DFT results

hcp Ru(10-10) with a H coverage of 7.6 atoms/nm², randomly deposited and annealed (mean of 2 samples, cut with its top layer 0.78 Å above the next, 92 Å² surface cell) was studied in r2SCAN + Boltzmann transport (remark: this method missed its lab check; the samples are probably one ordered structure), where its diffuseness 1 - p of electron scattering (share of drift momentum lost, 0 if specular) equals 0.607, its added resistivity times thickness per surface of a thick film (averaged over current directions) equals 4.10 μΩ cm nm, its added resistivity times thickness per surface of a thick film (current along [1-210]) equals 4.93 μΩ cm nm and its added resistivity times thickness per surface of a thick film (current along [0001]) equals 3.26 μΩ cm nm.

single Ti atom adsorbed on the fcc Ir(100) surface in each periodic cell (in-plane cell area 118 Å²) was studied in r2SCAN + Boltzmann transport (remark: this method missed its lab check), where its diffuseness 1 - p of electron scattering (share of drift momentum lost, 0 if specular) equals 0.428, its added resistivity times thickness per surface of a thick film equals 3.18 μΩ cm nm, its diffuse-scattering cross-section per defect equals 19.1 Å² and its rise in resistivity times thickness over the clean surface's, scaled to one defect per nm² equals 1.42 μΩ cm nm.

Within LAK + Boltzmann transport, bcc W(100) with 8.1 O atoms per nm², deposited at random and annealed (mean of 2 samples, 161 Å² surface cell) (remark: the same calculation in r2SCAN missed its lab check; the bare face reconstructs in this cell) is found to have a diffuseness 1 - p of electron scattering (share of drift momentum lost, 0 if specular) of 0.821 and an added resistivity times thickness per surface of a thick film of 18.82 μΩ cm nm.

Within r2SCAN + Boltzmann transport, Si-terminated fluorite NiSi2(111) under a thin melt-quenched SiC layer (overlayer: 44 atoms/nm², samples averaged: 2, as-cut height of top layer over next (Ni) layer: 0.78 Å, surface cell: 151 Å²) (remark: this method missed its lab check on pure metals; a learned potential made the layer) is found to have a diffuseness 1 - p of electron scattering (share of drift momentum lost, 0 if specular) of 0.773 and an added resistivity times thickness per surface of a thick film of 23.43 μΩ cm nm.